{"compound": "InNZr4", "space_group": "P2/m, monoclinic", "method": "r²SCAN", "bandwidth of hyperbolic dispersion [eV]": 0.00}